Simulation summary

Task: estimate the r2SCAN+rVV10 result for AgC2Sb in Immm.
Answer: theoretical band gap 0.00 eV

Task: estimate the r²SCAN result for Bi2 Hg1 O6 in #136.
Answer: energy of formation -0.72 eV per atom